DFT results

1. YScTa2O8 (P2): CAM-B3LYP median optical transition energy 13.52 eV
2. Ge1 Mn2 Ta1(110) (Fm-3m), 6.2 Å thick layer: r2SCAN electronic density of states near the Fermi level (within about 0.2 eV) 0.495 states/eV per atom, spin polarization near the Fermi level -5.06 %, maximum local spin moment 3.663 μ_B